Computed values

chalcopyrite BeSiAs2 (I-42d), temperature: 300, mass of: As, mass: 31.0 | Boltzmann equation in r2SCAN, with As's mass set to 31 | share of the lattice thermal conductivity that is tunnelling between modes at 300 K by the Boltzmann equation in r2SCAN, with one element's mass changed 0.35 % | share of the heat-carrying phonons' scattering that is by four-phonon collisions at 300 K by the Boltzmann equation in r2SCAN, with one element's mass changed 6.4 % | free path beyond which half of the heat is carried at 300 K by the Boltzmann equation in r2SCAN, with one element's mass changed 742.9 nm | lattice thermal conductivity along a at 300 K by the Boltzmann equation in r2SCAN, with one element's mass changed 104.99 W/(m K) | lattice thermal conductivity along b at 300 K by the Boltzmann equation in r2SCAN, with one element's mass changed 104.99 W/(m K) | lattice thermal conductivity along c at 300 K by the Boltzmann equation in r2SCAN, with one element's mass changed 103.12 W/(m K)
chalcopyrite LiGaTe2 (#122), temperature: 300, mass of: Li, mass: 107.9 | Boltzmann equation in r2SCAN+rVV10, with Li's mass set to 107.9 | share of the lattice thermal conductivity that is tunnelling between modes at 300 K by the Boltzmann equation in r2SCAN, with one element's mass changed 2.87 % | share of the heat-carrying phonons' scattering that is by four-phonon collisions at 300 K by the Boltzmann equation in r2SCAN, with one element's mass changed 14.8 % | free path beyond which half of the heat is carried at 300 K by the Boltzmann equation in r2SCAN, with one element's mass changed 78.2 nm | lattice thermal conductivity along a at 300 K by the Boltzmann equation in r2SCAN, with one element's mass changed 2.49 W/(m K) | lattice thermal conductivity along b at 300 K by the Boltzmann equation in r2SCAN, with one element's mass changed 2.49 W/(m K) | lattice thermal conductivity along c at 300 K by the Boltzmann equation in r2SCAN, with one element's mass changed 3.03 W/(m K)
InAl2P3 (#9), temperature: 300, mass of: Al, mass: 69.7 | Boltzmann equation in r2SCAN+rVV10, with Al's mass set to 69.7 | share of the lattice thermal conductivity that is tunnelling between modes at 300 K by the Boltzmann equation in r2SCAN, with one element's mass changed 0.22 % | share of the heat-carrying phonons' scattering that is by four-phonon collisions at 300 K by the Boltzmann equation in r2SCAN, with one element's mass changed 14.7 % | free path beyond which half of the heat is carried at 300 K by the Boltzmann equation in r2SCAN, with one element's mass changed 550.6 nm | lattice thermal conductivity along a at 300 K by the Boltzmann equation in r2SCAN, with one element's mass changed 39.47 W/(m K) | lattice thermal conductivity along b at 300 K by the Boltzmann equation in r2SCAN, with one element's mass changed 36.03 W/(m K) | lattice thermal conductivity along c at 300 K by the Boltzmann equation in r2SCAN, with one element's mass changed 37.28 W/(m K)
thortveitite (Sc2Si2O7), temperature: 300, mass of: Sc, mass: 175.0 | Boltzmann equation in r2SCAN, with Sc's mass set to 175 | share of the lattice thermal conductivity that is tunnelling between modes at 300 K by the Boltzmann equation in r2SCAN, with one element's mass changed 3.09 % | share of the heat-carrying phonons' scattering that is by four-phonon collisions at 300 K by the Boltzmann equation in r2SCAN, with one element's mass changed 11.0 % | free path beyond which half of the heat is carried at 300 K by the Boltzmann equation in r2SCAN, with one element's mass changed 61.1 nm | lattice thermal conductivity along a at 300 K by the Boltzmann equation in r2SCAN, with one element's mass changed 8.62 W/(m K) | lattice thermal conductivity along b at 300 K by the Boltzmann equation in r2SCAN, with one element's mass changed 7.07 W/(m K) | lattice thermal conductivity along c at 300 K by the Boltzmann equation in r2SCAN, with one element's mass changed 8.79 W/(m K)
Cd4BeTe5 (I-4), temperature: 300, grain: 20, mass of: Cd, mass: 24.3 | Boltzmann equation in r2SCAN, with Cd's mass set to 24.3 | share of the lattice thermal conductivity that is tunnelling between modes at 300 K by the Boltzmann equation in r2SCAN, with one element's mass changed 1.28 % | share of the heat-carrying phonons' scattering that is by four-phonon collisions at 300 K by the Boltzmann equation in r2SCAN, with one element's mass changed 15.6 % | free path beyond which half of the heat is carried at 300 K by the Boltzmann equation in r2SCAN, with one element's mass changed 206.1 nm | lattice thermal conductivity along a at 300 K by the Boltzmann equation in r2SCAN, with one element's mass changed 7.35 W/(m K) | lattice thermal conductivity along b at 300 K by the Boltzmann equation in r2SCAN, with one element's mass changed 7.35 W/(m K) | lattice thermal conductivity along c at 300 K by the Boltzmann equation in r2SCAN, with one element's mass changed 6.55 W/(m K)
ScV3O9 (#11), temperature: 300, mass of: Sc, mass: 138.9 | Boltzmann equation in r2SCAN, with Sc's mass set to 138.9 | share of the lattice thermal conductivity that is tunnelling between modes at 300 K by the Boltzmann equation in r2SCAN, with one element's mass changed 13.49 % | share of the heat-carrying phonons' scattering that is by four-phonon collisions at 300 K by the Boltzmann equation in r2SCAN, with one element's mass changed 7.5 % | free path beyond which half of the heat is carried at 300 K by the Boltzmann equation in r2SCAN, with one element's mass changed 35.6 nm | lattice thermal conductivity along a at 300 K by the Boltzmann equation in r2SCAN, with one element's mass changed 3.04 W/(m K) | lattice thermal conductivity along b at 300 K by the Boltzmann equation in r2SCAN, with one element's mass changed 3.98 W/(m K) | lattice thermal conductivity along c at 300 K by the Boltzmann equation in r2SCAN, with one element's mass changed 3.07 W/(m K)
Fe2TiSi (#225), temperature: 300, mass of: Si, mass: 119.0 | Boltzmann equation in r2SCAN, with Si's mass set to 119 | share of the lattice thermal conductivity that is tunnelling between modes at 300 K by the Boltzmann equation in r2SCAN, with one element's mass changed 0.00 % | share of the heat-carrying phonons' scattering that is by four-phonon collisions at 300 K by the Boltzmann equation in r2SCAN, with one element's mass changed 4.0 % | free path beyond which half of the heat is carried at 300 K by the Boltzmann equation in r2SCAN, with one element's mass changed 48.6 nm | lattice thermal conductivity along a at 300 K by the Boltzmann equation in r2SCAN, with one element's mass changed 32.11 W/(m K) | lattice thermal conductivity along b at 300 K by the Boltzmann equation in r2SCAN, with one element's mass changed 32.11 W/(m K) | lattice thermal conductivity along c at 300 K by the Boltzmann equation in r2SCAN, with one element's mass changed 32.11 W/(m K)
Mg2CdZnS4 (Pmn21), temperature: 300, mass of: Mg, mass: 88.9 | Boltzmann equation in r2SCAN, with Mg's mass set to 88.9 | share of the lattice thermal conductivity that is tunnelling between modes at 300 K by the Boltzmann equation in r2SCAN, with one element's mass changed 1.02 % | share of the heat-carrying phonons' scattering that is by four-phonon collisions at 300 K by the Boltzmann equation in r2SCAN, with one element's mass changed 17.9 % | free path beyond which half of the heat is carried at 300 K by the Boltzmann equation in r2SCAN, with one element's mass changed 172.7 nm | lattice thermal conductivity along a at 300 K by the Boltzmann equation in r2SCAN, with one element's mass changed 12.93 W/(m K) | lattice thermal conductivity along b at 300 K by the Boltzmann equation in r2SCAN, with one element's mass changed 11.35 W/(m K) | lattice thermal conductivity along c at 300 K by the Boltzmann equation in r2SCAN, with one element's mass changed 12.13 W/(m K)
NaGaSi2O6 clinopyroxene, temperature: 300, mass of: Na, mass: 4.0 | Boltzmann equation in r2SCAN, with Na's mass set to 4 | share of the lattice thermal conductivity that is tunnelling between modes at 300 K by the Boltzmann equation in r2SCAN, with one element's mass changed 5.18 % | share of the heat-carrying phonons' scattering that is by four-phonon collisions at 300 K by the Boltzmann equation in r2SCAN, with one element's mass changed 6.8 % | free path beyond which half of the heat is carried at 300 K by the Boltzmann equation in r2SCAN, with one element's mass changed 40.8 nm | lattice thermal conductivity along a at 300 K by the Boltzmann equation in r2SCAN, with one element's mass changed 7.98 W/(m K) | lattice thermal conductivity along b at 300 K by the Boltzmann equation in r2SCAN, with one element's mass changed 7.87 W/(m K) | lattice thermal conductivity along c at 300 K by the Boltzmann equation in r2SCAN, with one element's mass changed 13.42 W/(m K)
RuAsTe (#14), temperature: 300, mass of: Te, mass: 74.9 | Boltzmann equation in r2SCAN, with Te's mass set to 74.9 | share of the lattice thermal conductivity that is tunnelling between modes at 300 K by the Boltzmann equation in r2SCAN, with one element's mass changed 0.40 % | share of the heat-carrying phonons' scattering that is by four-phonon collisions at 300 K by the Boltzmann equation in r2SCAN, with one element's mass changed 3.7 % | free path beyond which half of the heat is carried at 300 K by the Boltzmann equation in r2SCAN, with one element's mass changed 85.9 nm | lattice thermal conductivity along a at 300 K by the Boltzmann equation in r2SCAN, with one element's mass changed 25.15 W/(m K) | lattice thermal conductivity along b at 300 K by the Boltzmann equation in r2SCAN, with one element's mass changed 27.16 W/(m K) | lattice thermal conductivity along c at 300 K by the Boltzmann equation in r2SCAN, with one element's mass changed 29.43 W/(m K)
Ga3BO6 (#62), temperature: 300, mass of: Ga, mass: 52.0 | Boltzmann equation in r2SCAN, with Ga's mass set to 52 | share of the lattice thermal conductivity that is tunnelling between modes at 300 K by the Boltzmann equation in r2SCAN, with one element's mass changed 11.73 % | share of the heat-carrying phonons' scattering that is by four-phonon collisions at 300 K by the Boltzmann equation in r2SCAN, with one element's mass changed 6.9 % | free path beyond which half of the heat is carried at 300 K by the Boltzmann equation in r2SCAN, with one element's mass changed 24.5 nm | lattice thermal conductivity along a at 300 K by the Boltzmann equation in r2SCAN, with one element's mass changed 4.78 W/(m K) | lattice thermal conductivity along b at 300 K by the Boltzmann equation in r2SCAN, with one element's mass changed 5.43 W/(m K) | lattice thermal conductivity along c at 300 K by the Boltzmann equation in r2SCAN, with one element's mass changed 6.32 W/(m K)
GeS2 (#227), temperature: 300, mass of: Ge, mass: 118.7 | Boltzmann equation in r2SCAN, with Ge's mass set to 118.7 | share of the lattice thermal conductivity that is tunnelling between modes at 300 K by the Boltzmann equation in r2SCAN, with one element's mass changed 7.19 % | share of the heat-carrying phonons' scattering that is by four-phonon collisions at 300 K by the Boltzmann equation in r2SCAN, with one element's mass changed 3.7 % | free path beyond which half of the heat is carried at 300 K by the Boltzmann equation in r2SCAN, with one element's mass changed 86.2 nm | lattice thermal conductivity along a at 300 K by the Boltzmann equation in r2SCAN, with one element's mass changed 4.75 W/(m K) | lattice thermal conductivity along b at 300 K by the Boltzmann equation in r2SCAN, with one element's mass changed 4.75 W/(m K) | lattice thermal conductivity along c at 300 K by the Boltzmann equation in r2SCAN, with one element's mass changed 4.75 W/(m K)
chalcopyrite MgSiAs2 (#122), temperature: 300, mass of: As, mass: 31.0 | Boltzmann equation in r2SCAN, with As's mass set to 31 | share of the lattice thermal conductivity that is tunnelling between modes at 300 K by the Boltzmann equation in r2SCAN, with one element's mass changed 0.99 % | share of the heat-carrying phonons' scattering that is by four-phonon collisions at 300 K by the Boltzmann equation in r2SCAN, with one element's mass changed 7.6 % | free path beyond which half of the heat is carried at 300 K by the Boltzmann equation in r2SCAN, with one element's mass changed 192.9 nm | lattice thermal conductivity along a at 300 K by the Boltzmann equation in r2SCAN, with one element's mass changed 22.09 W/(m K) | lattice thermal conductivity along b at 300 K by the Boltzmann equation in r2SCAN, with one element's mass changed 22.09 W/(m K) | lattice thermal conductivity along c at 300 K by the Boltzmann equation in r2SCAN, with one element's mass changed 22.17 W/(m K)
KSi3As3 (#55), temperature: 300, grain: 50, mass of: K, mass: 4.0 | Boltzmann equation in r2SCAN, with K's mass set to 4 | share of the lattice thermal conductivity that is tunnelling between modes at 300 K by the Boltzmann equation in r2SCAN, with one element's mass changed 1.72 % | share of the heat-carrying phonons' scattering that is by four-phonon collisions at 300 K by the Boltzmann equation in r2SCAN, with one element's mass changed 7.5 % | free path beyond which half of the heat is carried at 300 K by the Boltzmann equation in r2SCAN, with one element's mass changed 50.2 nm | lattice thermal conductivity along a at 300 K by the Boltzmann equation in r2SCAN, with one element's mass changed 3.38 W/(m K) | lattice thermal conductivity along b at 300 K by the Boltzmann equation in r2SCAN, with one element's mass changed 0.98 W/(m K) | lattice thermal conductivity along c at 300 K by the Boltzmann equation in r2SCAN, with one element's mass changed 16.83 W/(m K)
Al2GeTe (#122), temperature: 300, mass of: Ge, mass: 28.1 | Boltzmann equation in r2SCAN, with Ge's mass set to 28.1 | share of the lattice thermal conductivity that is tunnelling between modes at 300 K by the Boltzmann equation in r2SCAN, with one element's mass changed 1.00 % | share of the heat-carrying phonons' scattering that is by four-phonon collisions at 300 K by the Boltzmann equation in r2SCAN, with one element's mass changed 8.0 % | free path beyond which half of the heat is carried at 300 K by the Boltzmann equation in r2SCAN, with one element's mass changed 175.4 nm | lattice thermal conductivity along a at 300 K by the Boltzmann equation in r2SCAN, with one element's mass changed 16.16 W/(m K) | lattice thermal conductivity along b at 300 K by the Boltzmann equation in r2SCAN, with one element's mass changed 16.16 W/(m K) | lattice thermal conductivity along c at 300 K by the Boltzmann equation in r2SCAN, with one element's mass changed 14.36 W/(m K)
ZnIn2GeAs4 (#121), temperature: 300, grain: 20, mass of: Zn, mass: 30.0 | Boltzmann equation in r2SCAN+rVV10, with Zn's mass set to 30 | share of the lattice thermal conductivity that is tunnelling between modes at 300 K by the Boltzmann equation in r2SCAN, with one element's mass changed 0.71 % | share of the heat-carrying phonons' scattering that is by four-phonon collisions at 300 K by the Boltzmann equation in r2SCAN, with one element's mass changed 12.1 % | free path beyond which half of the heat is carried at 300 K by the Boltzmann equation in r2SCAN, with one element's mass changed 184.8 nm | lattice thermal conductivity along a at 300 K by the Boltzmann equation in r2SCAN, with one element's mass changed 14.52 W/(m K) | lattice thermal conductivity along b at 300 K by the Boltzmann equation in r2SCAN, with one element's mass changed 14.52 W/(m K) | lattice thermal conductivity along c at 300 K by the Boltzmann equation in r2SCAN, with one element's mass changed 13.82 W/(m K)
CaHgO2 (#166), temperature: 300, mass of: Hg, mass: 40.0 | Boltzmann equation in r2SCAN, with Hg's mass set to 40 | share of the lattice thermal conductivity that is tunnelling between modes at 300 K by the Boltzmann equation in r2SCAN, with one element's mass changed 0.80 % | share of the heat-carrying phonons' scattering that is by four-phonon collisions at 300 K by the Boltzmann equation in r2SCAN, with one element's mass changed 7.4 % | free path beyond which half of the heat is carried at 300 K by the Boltzmann equation in r2SCAN, with one element's mass changed 50.6 nm | lattice thermal conductivity along a at 300 K by the Boltzmann equation in r2SCAN, with one element's mass changed 18.41 W/(m K) | lattice thermal conductivity along b at 300 K by the Boltzmann equation in r2SCAN, with one element's mass changed 18.41 W/(m K) | lattice thermal conductivity along c at 300 K by the Boltzmann equation in r2SCAN, with one element's mass changed 27.51 W/(m K)
Ag2GaAlS4 (I-4), temperature: 300, mass of: Al, mass: 69.7 | Boltzmann equation in r2SCAN, with Al's mass set to 69.7 | share of the lattice thermal conductivity that is tunnelling between modes at 300 K by the Boltzmann equation in r2SCAN, with one element's mass changed 11.30 % | share of the heat-carrying phonons' scattering that is by four-phonon collisions at 300 K by the Boltzmann equation in r2SCAN, with one element's mass changed 30.4 % | free path beyond which half of the heat is carried at 300 K by the Boltzmann equation in r2SCAN, with one element's mass changed 13.9 nm | lattice thermal conductivity along a at 300 K by the Boltzmann equation in r2SCAN, with one element's mass changed 1.11 W/(m K) | lattice thermal conductivity along b at 300 K by the Boltzmann equation in r2SCAN, with one element's mass changed 1.11 W/(m K) | lattice thermal conductivity along c at 300 K by the Boltzmann equation in r2SCAN, with one element's mass changed 0.92 W/(m K)
AgGaTe2 (#122), temperature: 300, mass of: Ag, mass: 35.0 | Boltzmann equation in r2SCAN+rVV10, with Ag's mass set to 35 | share of the lattice thermal conductivity that is tunnelling between modes at 300 K by the Boltzmann equation in r2SCAN, with one element's mass changed 3.37 % | share of the heat-carrying phonons' scattering that is by four-phonon collisions at 300 K by the Boltzmann equation in r2SCAN, with one element's mass changed 32.9 % | free path beyond which half of the heat is carried at 300 K by the Boltzmann equation in r2SCAN, with one element's mass changed 36.6 nm | lattice thermal conductivity along a at 300 K by the Boltzmann equation in r2SCAN, with one element's mass changed 2.70 W/(m K) | lattice thermal conductivity along b at 300 K by the Boltzmann equation in r2SCAN, with one element's mass changed 2.70 W/(m K) | lattice thermal conductivity along c at 300 K by the Boltzmann equation in r2SCAN, with one element's mass changed 2.61 W/(m K)
Ag2BeSiS4 (#82), temperature: 300, mass of: Be, mass: 65.4 | Boltzmann equation in r2SCAN, with Be's mass set to 65.4 | share of the lattice thermal conductivity that is tunnelling between modes at 300 K by the Boltzmann equation in r2SCAN, with one element's mass changed 11.07 % | share of the heat-carrying phonons' scattering that is by four-phonon collisions at 300 K by the Boltzmann equation in r2SCAN, with one element's mass changed 32.0 % | free path beyond which half of the heat is carried at 300 K by the Boltzmann equation in r2SCAN, with one element's mass changed 15.4 nm | lattice thermal conductivity along a at 300 K by the Boltzmann equation in r2SCAN, with one element's mass changed 1.21 W/(m K) | lattice thermal conductivity along b at 300 K by the Boltzmann equation in r2SCAN, with one element's mass changed 1.21 W/(m K) | lattice thermal conductivity along c at 300 K by the Boltzmann equation in r2SCAN, with one element's mass changed 0.98 W/(m K)
MgHgZn2O4 (#121), temperature: 300, mass of: Hg, mass: 112.4 | Boltzmann equation in r2SCAN, with Hg's mass set to 112.4 | share of the lattice thermal conductivity that is tunnelling between modes at 300 K by the Boltzmann equation in r2SCAN, with one element's mass changed 4.00 % | share of the heat-carrying phonons' scattering that is by four-phonon collisions at 300 K by the Boltzmann equation in r2SCAN, with one element's mass changed 24.0 % | free path beyond which half of the heat is carried at 300 K by the Boltzmann equation in r2SCAN, with one element's mass changed 15.7 nm | lattice thermal conductivity along a at 300 K by the Boltzmann equation in r2SCAN, with one element's mass changed 5.37 W/(m K) | lattice thermal conductivity along b at 300 K by the Boltzmann equation in r2SCAN, with one element's mass changed 5.37 W/(m K) | lattice thermal conductivity along c at 300 K by the Boltzmann equation in r2SCAN, with one element's mass changed 3.24 W/(m K)
BiS2 (#12), temperature: 300, mass of: S, mass: 79.0 | Boltzmann equation in r2SCAN+D4, with S's mass set to 79 | share of the lattice thermal conductivity that is tunnelling between modes at 300 K by the Boltzmann equation in r2SCAN, with one element's mass changed 12.58 % | share of the heat-carrying phonons' scattering that is by four-phonon collisions at 300 K by the Boltzmann equation in r2SCAN, with one element's mass changed 12.2 % | free path beyond which half of the heat is carried at 300 K by the Boltzmann equation in r2SCAN, with one element's mass changed 17.1 nm | lattice thermal conductivity along a at 300 K by the Boltzmann equation in r2SCAN, with one element's mass changed 1.31 W/(m K) | lattice thermal conductivity along b at 300 K by the Boltzmann equation in r2SCAN, with one element's mass changed 2.00 W/(m K) | lattice thermal conductivity along c at 300 K by the Boltzmann equation in r2SCAN, with one element's mass changed 0.85 W/(m K)
Ca2In2SeS4 (#164), temperature: 300, mass of: Ca, mass: 24.3 | Boltzmann equation in r2SCAN+rVV10, with Ca's mass set to 24.3 | share of the lattice thermal conductivity that is tunnelling between modes at 300 K by the Boltzmann equation in r2SCAN, with one element's mass changed 1.80 % | share of the heat-carrying phonons' scattering that is by four-phonon collisions at 300 K by the Boltzmann equation in r2SCAN, with one element's mass changed 10.4 % | free path beyond which half of the heat is carried at 300 K by the Boltzmann equation in r2SCAN, with one element's mass changed 41.4 nm | lattice thermal conductivity along a at 300 K by the Boltzmann equation in r2SCAN, with one element's mass changed 10.24 W/(m K) | lattice thermal conductivity along b at 300 K by the Boltzmann equation in r2SCAN, with one element's mass changed 10.24 W/(m K) | lattice thermal conductivity along c at 300 K by the Boltzmann equation in r2SCAN, with one element's mass changed 2.14 W/(m K)
BaGa4O7 (#15), temperature: 300, mass of: Ba, mass: 40.1 | Boltzmann equation in r2SCAN, with Ba's mass set to 40.1 | share of the lattice thermal conductivity that is tunnelling between modes at 300 K by the Boltzmann equation in r2SCAN, with one element's mass changed 8.53 % | share of the heat-carrying phonons' scattering that is by four-phonon collisions at 300 K by the Boltzmann equation in r2SCAN, with one element's mass changed 13.1 % | free path beyond which half of the heat is carried at 300 K by the Boltzmann equation in r2SCAN, with one element's mass changed 52.2 nm | lattice thermal conductivity along a at 300 K by the Boltzmann equation in r2SCAN, with one element's mass changed 4.62 W/(m K) | lattice thermal conductivity along b at 300 K by the Boltzmann equation in r2SCAN, with one element's mass changed 4.39 W/(m K) | lattice thermal conductivity along c at 300 K by the Boltzmann equation in r2SCAN, with one element's mass changed 7.55 W/(m K)
Mg3MoN4 (#31), temperature: 300, mass of: Mo, mass: 24.3 | Boltzmann equation in r2SCAN, with Mo's mass set to 24.3 | share of the lattice thermal conductivity that is tunnelling between modes at 300 K by the Boltzmann equation in r2SCAN, with one element's mass changed 0.79 % | share of the heat-carrying phonons' scattering that is by four-phonon collisions at 300 K by the Boltzmann equation in r2SCAN, with one element's mass changed 2.9 % | free path beyond which half of the heat is carried at 300 K by the Boltzmann equation in r2SCAN, with one element's mass changed 128.7 nm | lattice thermal conductivity along a at 300 K by the Boltzmann equation in r2SCAN, with one element's mass changed 41.28 W/(m K) | lattice thermal conductivity along b at 300 K by the Boltzmann equation in r2SCAN, with one element's mass changed 37.27 W/(m K) | lattice thermal conductivity along c at 300 K by the Boltzmann equation in r2SCAN, with one element's mass changed 43.33 W/(m K)
BaHfSi3O9 (#188), temperature: 300, mass of: Ba, mass: 40.0 | Boltzmann equation in r2SCAN, with Ba's mass set to 40 | share of the lattice thermal conductivity that is tunnelling between modes at 300 K by the Boltzmann equation in r2SCAN, with one element's mass changed 9.75 % | share of the heat-carrying phonons' scattering that is by four-phonon collisions at 300 K by the Boltzmann equation in r2SCAN, with one element's mass changed 10.0 % | free path beyond which half of the heat is carried at 300 K by the Boltzmann equation in r2SCAN, with one element's mass changed 40.8 nm | lattice thermal conductivity along a at 300 K by the Boltzmann equation in r2SCAN, with one element's mass changed 3.05 W/(m K) | lattice thermal conductivity along b at 300 K by the Boltzmann equation in r2SCAN, with one element's mass changed 3.05 W/(m K) | lattice thermal conductivity along c at 300 K by the Boltzmann equation in r2SCAN, with one element's mass changed 4.89 W/(m K)
ScSe2 (#12), temperature: 300, mass of: Sc, mass: 300.0 | Boltzmann equation in r2SCAN, with Sc's mass set to 300 | share of the lattice thermal conductivity that is tunnelling between modes at 300 K by the Boltzmann equation in r2SCAN, with one element's mass changed 1.79 % | share of the heat-carrying phonons' scattering that is by four-phonon collisions at 300 K by the Boltzmann equation in r2SCAN, with one element's mass changed 10.9 % | free path beyond which half of the heat is carried at 300 K by the Boltzmann equation in r2SCAN, with one element's mass changed 36.0 nm | lattice thermal conductivity along a at 300 K by the Boltzmann equation in r2SCAN, with one element's mass changed 1.88 W/(m K) | lattice thermal conductivity along b at 300 K by the Boltzmann equation in r2SCAN, with one element's mass changed 5.37 W/(m K) | lattice thermal conductivity along c at 300 K by the Boltzmann equation in r2SCAN, with one element's mass changed 4.92 W/(m K)
Mg4Se3S (R3m), temperature: 300, mass of: Mg, mass: 67.0 | Boltzmann equation in r2SCAN, with Mg's mass set to 67 | share of the lattice thermal conductivity that is tunnelling between modes at 300 K by the Boltzmann equation in r2SCAN, with one element's mass changed 1.45 % | share of the heat-carrying phonons' scattering that is by four-phonon collisions at 300 K by the Boltzmann equation in r2SCAN, with one element's mass changed 12.7 % | free path beyond which half of the heat is carried at 300 K by the Boltzmann equation in r2SCAN, with one element's mass changed 77.5 nm | lattice thermal conductivity along a at 300 K by the Boltzmann equation in r2SCAN, with one element's mass changed 13.51 W/(m K) | lattice thermal conductivity along b at 300 K by the Boltzmann equation in r2SCAN, with one element's mass changed 13.51 W/(m K) | lattice thermal conductivity along c at 300 K by the Boltzmann equation in r2SCAN, with one element's mass changed 10.60 W/(m K)
spinel MgRh2O4, temperature: 300, mass of: Rh, mass: 24.3 | Boltzmann equation in r2SCAN, with Rh's mass set to 24.3 | share of the lattice thermal conductivity that is tunnelling between modes at 300 K by the Boltzmann equation in r2SCAN, with one element's mass changed 1.38 % | share of the heat-carrying phonons' scattering that is by four-phonon collisions at 300 K by the Boltzmann equation in r2SCAN, with one element's mass changed 2.6 % | free path beyond which half of the heat is carried at 300 K by the Boltzmann equation in r2SCAN, with one element's mass changed 128.9 nm | lattice thermal conductivity along a at 300 K by the Boltzmann equation in r2SCAN, with one element's mass changed 54.61 W/(m K) | lattice thermal conductivity along b at 300 K by the Boltzmann equation in r2SCAN, with one element's mass changed 54.61 W/(m K) | lattice thermal conductivity along c at 300 K by the Boltzmann equation in r2SCAN, with one element's mass changed 54.61 W/(m K)
Mg3ZnSe4 (#215), temperature: 300, mass of: Mg, mass: 51.7 | Boltzmann equation in r2SCAN, with Mg's mass set to 51.7 | share of the lattice thermal conductivity that is tunnelling between modes at 300 K by the Boltzmann equation in r2SCAN, with one element's mass changed 1.76 % | share of the heat-carrying phonons' scattering that is by four-phonon collisions at 300 K by the Boltzmann equation in r2SCAN, with one element's mass changed 13.2 % | free path beyond which half of the heat is carried at 300 K by the Boltzmann equation in r2SCAN, with one element's mass changed 90.2 nm | lattice thermal conductivity along a at 300 K by the Boltzmann equation in r2SCAN, with one element's mass changed 14.19 W/(m K) | lattice thermal conductivity along b at 300 K by the Boltzmann equation in r2SCAN, with one element's mass changed 14.19 W/(m K) | lattice thermal conductivity along c at 300 K by the Boltzmann equation in r2SCAN, with one element's mass changed 14.19 W/(m K)
1T-HfS2 (#164), temperature: 300, mass of: Hf, mass: 60.0 | Boltzmann equation in r2SCAN+D4, with Hf's mass set to 60 | share of the lattice thermal conductivity that is tunnelling between modes at 300 K by the Boltzmann equation in r2SCAN, with one element's mass changed 0.62 % | share of the heat-carrying phonons' scattering that is by four-phonon collisions at 300 K by the Boltzmann equation in r2SCAN, with one element's mass changed 6.3 % | free path beyond which half of the heat is carried at 300 K by the Boltzmann equation in r2SCAN, with one element's mass changed 73.4 nm | lattice thermal conductivity along a at 300 K by the Boltzmann equation in r2SCAN, with one element's mass changed 24.24 W/(m K) | lattice thermal conductivity along b at 300 K by the Boltzmann equation in r2SCAN, with one element's mass changed 24.24 W/(m K) | lattice thermal conductivity along c at 300 K by the Boltzmann equation in r2SCAN, with one element's mass changed 2.57 W/(m K)
TlPt2S3 (#164), temperature: 300, mass of: S, mass: 79.0 | Boltzmann equation in r2SCAN, with S's mass set to 79 | share of the lattice thermal conductivity that is tunnelling between modes at 300 K by the Boltzmann equation in r2SCAN, with one element's mass changed 6.66 % | share of the heat-carrying phonons' scattering that is by four-phonon collisions at 300 K by the Boltzmann equation in r2SCAN, with one element's mass changed 12.6 % | free path beyond which half of the heat is carried at 300 K by the Boltzmann equation in r2SCAN, with one element's mass changed 14.4 nm | lattice thermal conductivity along a at 300 K by the Boltzmann equation in r2SCAN, with one element's mass changed 3.14 W/(m K) | lattice thermal conductivity along b at 300 K by the Boltzmann equation in r2SCAN, with one element's mass changed 3.14 W/(m K) | lattice thermal conductivity along c at 300 K by the Boltzmann equation in r2SCAN, with one element's mass changed 0.33 W/(m K)